Relaxed structures from a DFT study of an α-In2Se3-type monolayer of Al2S2Se (S-Al-S-Al-Se from the bottom)

They can include metastable forms, forms that only their symmetry keeps from distorting, and reference structures, such as a clean host or a free molecule. Many lattices were held, and may come from another functional.

A free-standing sheet (2 Al, 2 S and 1 Se atoms), relaxed in r2SCAN+rVV10:
5
Lattice="3.1418 -1.8139 0 3.1418 1.8139 0 0 0 20" pbc="T T F"
S 5.027 0 7.249
Al 0.838 0 8.29
S 2.932 0 9.969
Al 5.027 0 11.633
Se 0.838 0 12.858

A free-standing sheet (2 Al, 2 S and 1 Se atoms), relaxed in r2SCAN+rVV10:
5
Lattice="3.1418 -1.8139 0 3.1418 1.8139 0 0 0 20" pbc="T T F"
S 4.608 0.725 7.047
Al 3.56 -1.089 8.116
S 2.513 0.725 9.63
Al 2.514 0.726 11.797
Se 4.608 0.726 12.965

A free-standing sheet (2 Al, 2 S and 1 Se atoms), relaxed in r2SCAN+rVV10:
5
Lattice="3.1418 -1.8139 0 3.1418 1.8139 0 0 0 20" pbc="T T F"
S 6.282 0 7.066
Al 2.093 0 8.046
S 2.095 0 10.215
Al 4.19 0 11.713
Se 0.001 0 12.96

A free-standing sheet (2 Al, 2 S and 1 Se atoms), relaxed in r2SCAN+rVV10 with the lattice free:
5
Lattice="3.0641 -1.7691 0 3.0641 1.7691 0 0 0 20" pbc="T T F"
S 4.903 0 7.208
Al 0.817 0 8.288
S 2.86 0 9.971
Al 4.903 0 11.636
Se 0.817 0 12.898

A free-standing sheet (2 Al, 2 S and 1 Se atoms), relaxed in r2SCAN+rVV10 with the lattice free:
5
Lattice="3.1675 -1.835 0 3.0914 1.7032 0 0 0 20" pbc="T T F"
S 5.047 -0.213 7.189
Al 0.885 -0.203 8.253
S 2.523 0.136 9.973
Al 5.196 -0.04 11.668
Se 0.953 0.012 12.917

A free-standing sheet (2 Al, 2 S and 1 Se atoms), relaxed in r2SCAN+rVV10 with the lattice free:
5
Lattice="3.1419 -1.8139 0 3.1419 1.8139 0 0 0 20" pbc="T T F"
S 0 0 7.066
Al 2.095 0 8.046
S 2.095 0 10.215
Al 4.189 0 11.713
Se -0.001 0 12.96

A free-standing sheet (2 Al, 2 S and 1 Se atoms), relaxed in r2SCAN+rVV10 with the lattice free:
5
Lattice="3.1414 -1.8137 0 3.1414 1.8137 0 0 0 20" pbc="T T F"
S 2.513 0 7.051
Al 4.607 0 8.032
S 4.607 0 10.201
Al 2.513 0 11.704
Se 0.419 0 12.949

A free-standing sheet (2 Al, 2 S and 1 Se atoms), relaxed in r2SCAN+rVV10 with the lattice free:
5
Lattice="3.1432 -1.8147 0 3.1432 1.8147 0 0 0 20" pbc="T T F"
S 4.61 0.726 7.15
Al 3.562 -1.089 8.219
S 2.515 0.726 9.732
Al 2.515 0.726 11.898
Se 4.61 0.726 13.065

A free-standing sheet (2 Al, 2 S and 1 Se atoms), relaxed in r2SCAN+rVV10 while held at one point of the path of reversal:
5
Lattice="3.1418 -1.8139 0 3.1418 1.8139 0 0 0 20" pbc="T T F"
S 5.027 0 7.251
Al 0.838 0 8.295
S 2.932 0 9.956
Al 5.027 0 11.638
Se 0.838 0 12.859

A free-standing sheet (2 Al, 2 S and 1 Se atoms), relaxed in r2SCAN+rVV10 while held at one point of the path of reversal:
5
Lattice="3.1418 -1.8139 0 3.1418 1.8139 0 0 0 20" pbc="T T F"
S 5.147 0.078 7.147
Al 0.976 0.079 8.17
S 2.464 0.034 9.943
Al 5.164 -0.089 11.629
Se 0.911 -0.101 12.865

A free-standing sheet (2 Al, 2 S and 1 Se atoms), relaxed in r2SCAN:
5
Lattice="3.1513 -1.8194 0 3.1513 1.8194 0 0 0 20" pbc="T T F"
S 5.042 0 7.251
Al 0.84 0 8.288
S 2.941 0 9.969
Al 5.042 0 11.636
Se 0.84 0 12.856

A free-standing sheet (2 Al, 2 S and 1 Se atoms), relaxed in r2SCAN:
5
Lattice="3.1513 -1.8194 0 3.1513 1.8194 0 0 0 20" pbc="T T F"
S 4.622 0.728 7.05
Al 3.571 -1.092 8.115
S 2.521 0.727 9.631
Al 2.521 0.728 11.799
Se 4.622 0.728 12.961

A free-standing sheet (2 Al, 2 S and 1 Se atoms), relaxed in r2SCAN:
5
Lattice="3.1513 -1.8194 0 3.1513 1.8194 0 0 0 20" pbc="T T F"
S 0 0 7.07
Al 2.1 0 8.045
S 2.1 0 10.214
Al 4.202 0 11.715
Se 0.001 0 12.957

A free-standing sheet (2 Al, 2 S and 1 Se atoms), relaxed in r2SCAN:
5
Lattice="3.1513 -1.8194 0 3.1513 1.8194 0 0 0 20" pbc="T T F"
S 2.521 0 7.054
Al 4.622 0 8.03
S 4.622 0 10.2
Al 2.521 0 11.705
Se 0.42 0 12.945

A free-standing sheet (2 Al, 2 S and 1 Se atoms), relaxed in r2SCAN with the lattice free:
5
Lattice="3.0718 -1.7735 0 3.0718 1.7735 0 0 0 20" pbc="T T F"
S 4.915 0 7.209
Al 0.819 0 8.285
S 2.867 0 9.971
Al 4.915 0 11.639
Se 0.819 0 12.896

A free-standing sheet (2 Al, 2 S and 1 Se atoms), relaxed in r2SCAN with the lattice free:
5
Lattice="3.1762 -1.8373 0 3.1033 1.7111 0 0 0 20" pbc="T T F"
S 5.092 -0.203 7.187
Al 0.915 -0.194 8.245
S 2.511 0.121 9.979
Al 5.197 -0.034 11.672
Se 0.937 0.016 12.917

A free-standing sheet (2 Al, 2 S and 1 Se atoms), relaxed in r2SCAN with the lattice free:
5
Lattice="3.1511 -1.8193 0 3.1511 1.8193 0 0 0 20" pbc="T T F"
S 0.001 0 7.07
Al 2.102 0 8.044
S 2.101 0 10.214
Al 4.2 0 11.715
Se 6.301 0 12.957

A free-standing sheet (2 Al, 2 S and 1 Se atoms), relaxed in r2SCAN with the lattice free:
5
Lattice="3.1508 -1.8191 0 3.1508 1.8191 0 0 0 20" pbc="T T F"
S 2.521 0 7.054
Al 4.621 0 8.03
S 4.621 0 10.2
Al 2.521 0 11.705
Se 0.42 0 12.945

A free-standing sheet (2 Al, 2 S and 1 Se atoms), relaxed in r2SCAN with the lattice free:
5
Lattice="3.1528 -1.8202 0 3.1528 1.8202 0 0 0 20" pbc="T T F"
S 4.624 0.728 7.154
Al 3.573 -1.092 8.218
S 2.522 0.728 9.732
Al 2.522 0.728 11.9
Se 4.624 0.728 13.062

A free-standing sheet (2 Al, 2 S and 1 Se atoms), relaxed in r2SCAN while held at one point of the path of reversal:
5
Lattice="3.1513 -1.8194 0 3.1513 1.8194 0 0 0 20" pbc="T T F"
S 5.042 0 7.253
Al 0.84 0 8.293
S 2.941 0 9.956
Al 5.042 0 11.641
Se 0.84 0 12.857

A free-standing sheet (2 Al, 2 S and 1 Se atoms), relaxed in r2SCAN while held at one point of the path of reversal:
5
Lattice="3.1513 -1.8194 0 3.1513 1.8194 0 0 0 20" pbc="T T F"
S 5.18 0.098 7.142
Al 0.997 0.098 8.159
S 2.454 0.046 9.945
Al 5.171 -0.114 11.639
Se 0.905 -0.129 12.87

A free-standing sheet (2 Al, 2 S and 1 Se atoms), relaxed in PBEsol with the lattice free:
5
Lattice="3.1331 -1.8089 0 3.1331 1.8089 0 0 0 20" pbc="T T F"
S 0 0 7.111
Al 2.089 0 8.115
S 2.089 0 10.295
Al 4.177 0 11.768
Se 0 0 13.036

A free-standing sheet (2 Al, 2 S and 1 Se atoms), relaxed in PBEsol:
5
Lattice="3.1331 -1.8089 0 3.1331 1.8089 0 0 0 20" pbc="T T F"
S 5.013 0 7.247
Al 0.835 0 8.306
S 2.924 0 9.968
Al 5.013 0 11.617
Se 0.835 0 12.863

A free-standing sheet (2 Al, 2 S and 1 Se atoms), relaxed in PBEsol:
5
Lattice="3.1331 -1.8089 0 3.1331 1.8089 0 0 0 20" pbc="T T F"
S 3.133 -1.809 7.044
Al 2.089 0 8.048
S 2.089 0 10.228
Al 4.178 0 11.701
Se 0 0 12.968

A free-standing sheet (2 Al, 2 S and 1 Se atoms), relaxed in PBEsol:
5
Lattice="3.1331 -1.8089 0 3.1331 1.8089 0 0 0 20" pbc="T T F"
S 4.595 0.724 7.032
Al 3.551 -1.085 8.119
S 2.506 0.723 9.608
Al 2.507 0.724 11.786
Se 4.595 0.724 12.98

A free-standing sheet (2 Al, 2 S and 1 Se atoms), relaxed in PBEsol:
5
Lattice="3.1331 -1.8089 0 3.1331 1.8089 0 0 0 20" pbc="T T F"
S 5.205 0 7.192
Al 1.036 0 8.232
S 2.496 0 10.017
Al 5.058 0 11.652
Se 0.826 0 12.908

A free-standing sheet (2 Al, 2 S and 1 Se atoms), relaxed in PBEsol:
5
Lattice="3.1331 -1.8089 0 3.1331 1.8089 0 0 0 20" pbc="T T F"
S 2.506 0 7.036
Al 4.595 0 8.039
S 4.595 0 10.219
Al 2.506 0 11.699
Se 0.418 0 12.964

A free-standing sheet (2 Al, 2 S and 1 Se atoms), relaxed in PBEsol with the lattice free:
5
Lattice="3.0546 -1.7636 0 3.0546 1.7636 0 0 0 20" pbc="T T F"
S 4.887 0 7.201
Al 0.815 0 8.301
S 2.851 0 9.97
Al 4.887 0 11.622
Se 0.815 0 12.905

A free-standing sheet (2 Al, 2 S and 1 Se atoms), relaxed in PBEsol with the lattice free:
5
Lattice="3.1426 -1.8203 0 3.0752 1.7095 0 0 0 20" pbc="T T F"
S 5.009 -0.182 7.187
Al 0.87 -0.174 8.271
S 2.551 0.129 9.971
Al 5.14 -0.036 11.65
Se 0.938 0.005 12.921

A free-standing sheet (2 Al, 2 S and 1 Se atoms), relaxed in PBEsol with the lattice free:
5
Lattice="3.1124 -1.7621 0 3.1124 1.7621 0 0 0 20" pbc="T T F"
S 5.057 0 7.185
Al 0.904 0 8.264
S 2.527 0 9.978
Al 5.125 0 11.65
Se 0.912 0 12.923

A free-standing sheet (2 Al, 2 S and 1 Se atoms), relaxed in PBEsol with the lattice free:
5
Lattice="3.133 -1.8088 0 3.133 1.8088 0 0 0 20" pbc="T T F"
S 2.506 0 7.036
Al 4.595 0 8.04
S 4.595 0 10.219
Al 2.506 0 11.699
Se 0.418 0 12.964

A free-standing sheet (2 Al, 2 S and 1 Se atoms), relaxed in PBEsol with the lattice free:
5
Lattice="3.1342 -1.8095 0 3.1342 1.8095 0 0 0 20" pbc="T T F"
S 4.597 0.724 7.136
Al 3.552 -1.086 8.223
S 2.507 0.724 9.711
Al 2.507 0.724 11.889
Se 4.597 0.724 13.083

A free-standing sheet (2 Al, 2 S and 1 Se atoms), relaxed in PBEsol while held at one point of the path of reversal:
5
Lattice="3.1331 -1.8089 0 3.1331 1.8089 0 0 0 20" pbc="T T F"
S 5.013 0 7.248
Al 0.835 0 8.309
S 2.924 0 9.958
Al 5.013 0 11.621
Se 0.835 0 12.864

A free-standing sheet (2 Al, 2 S and 1 Se atoms), relaxed in PBEsol while held at one point of the path of reversal:
5
Lattice="3.1331 -1.8089 0 3.1331 1.8089 0 0 0 20" pbc="T T F"
S 5.093 0.031 7.161
Al 0.926 0.032 8.208
S 2.523 0.011 9.931
Al 5.156 -0.035 11.596
Se 0.922 -0.039 12.852

A free-standing sheet (2 Al, 2 S and 1 Se atoms), relaxed in LDA with the lattice free:
5
Lattice="3.1112 -1.7962 0 3.1112 1.7962 0 0 0 20" pbc="T T F"
S 0 0 7.128
Al 2.074 0 8.126
S 2.074 0 10.295
Al 4.148 0 11.757
Se 0 0 13.019

A free-standing sheet (2 Al, 2 S and 1 Se atoms), relaxed in LDA:
5
Lattice="3.1112 -1.7962 0 3.1112 1.7962 0 0 0 20" pbc="T T F"
S 4.978 0 7.262
Al 0.83 0 8.315
S 2.904 0 9.969
Al 4.978 0 11.607
Se 0.83 0 12.846

A free-standing sheet (2 Al, 2 S and 1 Se atoms), relaxed in LDA:
5
Lattice="3.1112 -1.7962 0 3.1112 1.7962 0 0 0 20" pbc="T T F"
S 3.111 -1.796 7.061
Al 2.074 0 8.058
S 2.074 0 10.228
Al 4.148 0 11.69
Se 0 0 12.951

A free-standing sheet (2 Al, 2 S and 1 Se atoms), relaxed in LDA:
5
Lattice="3.1112 -1.7962 0 3.1112 1.7962 0 0 0 20" pbc="T T F"
S 4.563 0.718 7.049
Al 3.526 -1.078 8.131
S 2.489 0.718 9.61
Al 2.489 0.719 11.777
Se 4.563 0.719 12.963

A free-standing sheet (2 Al, 2 S and 1 Se atoms), relaxed in LDA:
5
Lattice="3.1112 -1.7962 0 3.1112 1.7962 0 0 0 20" pbc="T T F"
S 5.148 0 7.214
Al 1.008 0 8.248
S 2.489 0 10.011
Al 5.037 0 11.64
Se 0.836 0 12.888

A free-standing sheet (2 Al, 2 S and 1 Se atoms), relaxed in LDA:
5
Lattice="3.1112 -1.7962 0 3.1112 1.7962 0 0 0 20" pbc="T T F"
S 2.489 0 7.053
Al 4.563 0 8.05
S 4.563 0 10.219
Al 2.489 0 11.689
Se 0.415 0 12.947

A free-standing sheet (2 Al, 2 S and 1 Se atoms), relaxed in LDA with the lattice free:
5
Lattice="3.0352 -1.7524 0 3.0352 1.7524 0 0 0 20" pbc="T T F"
S 4.856 0 7.218
Al 0.809 0 8.311
S 2.833 0 9.971
Al 4.856 0 11.612
Se 0.809 0 12.888

A free-standing sheet (2 Al, 2 S and 1 Se atoms), relaxed in LDA with the lattice free:
5
Lattice="3.1233 -1.8093 0 3.0554 1.6978 0 0 0 20" pbc="T T F"
S 4.976 -0.184 7.204
Al 0.863 -0.176 8.282
S 2.536 0.128 9.972
Al 5.108 -0.034 11.64
Se 0.933 0.007 12.902

A free-standing sheet (2 Al, 2 S and 1 Se atoms), relaxed in LDA with the lattice free:
5
Lattice="3.0927 -1.7506 0 3.0927 1.7506 0 0 0 20" pbc="T T F"
S 5.021 0 7.203
Al 0.894 0 8.275
S 2.514 0 9.978
Al 5.095 0 11.64
Se 0.909 0 12.905

A free-standing sheet (2 Al, 2 S and 1 Se atoms), relaxed in LDA with the lattice free:
5
Lattice="3.1113 -1.7963 0 3.1113 1.7963 0 0 0 20" pbc="T T F"
S 2.489 0 7.053
Al 4.563 0 8.05
S 4.563 0 10.219
Al 2.489 0 11.689
Se 0.415 0 12.947

A free-standing sheet (2 Al, 2 S and 1 Se atoms), relaxed in LDA with the lattice free:
5
Lattice="3.1128 -1.7972 0 3.1128 1.7972 0 0 0 20" pbc="T T F"
S 4.565 0.719 7.152
Al 3.528 -1.078 8.234
S 2.49 0.719 9.712
Al 2.49 0.719 11.879
Se 4.565 0.719 13.064

A free-standing sheet (2 Al, 2 S and 1 Se atoms), relaxed in LDA while held at one point of the path of reversal:
5
Lattice="3.1112 -1.7962 0 3.1112 1.7962 0 0 0 20" pbc="T T F"
S 4.978 0 7.264
Al 0.83 0 8.319
S 2.904 0 9.958
Al 4.978 0 11.611
Se 0.83 0 12.848

A free-standing sheet (2 Al, 2 S and 1 Se atoms), relaxed in LDA while held at one point of the path of reversal:
5
Lattice="3.1112 -1.7962 0 3.1112 1.7962 0 0 0 20" pbc="T T F"
S 5.055 0.028 7.179
Al 0.916 0.029 8.219
S 2.51 0.008 9.931
Al 5.12 -0.031 11.586
Se 0.917 -0.034 12.834

A free-standing sheet (2 Al, 2 S and 1 Se atoms), loosely relaxed in r2SCAN+rVV10:
5
Lattice="3.1418 -1.8139 0 3.1418 1.8139 0 0 0 20" pbc="T T F"
S 2.539 -0.003 7.056
Al 4.634 -0.004 8.036
S 4.633 0.003 10.205
Al 2.538 0.008 11.709
Se 0.444 0.007 12.953
